Calculations on a neutral vacant Y site (VY) (site 2 of 2) in LaY₃Te₄ [No. 65] (32-atom supercell, referenced to the pure elements) with DFT-r2SCAN yield a formation enthalpy of 0.18 eV.